Calculated properties

We ran GAM on monoclinic Ti6VMoC6N2 (space group Pm) (remark: doubtful: it includes the strain energy of another functional's geometry) and found that its ΔE_mix vs. R3m Ti3MoC3N and R3m Ti3VC3N is 0.355 meV/atom.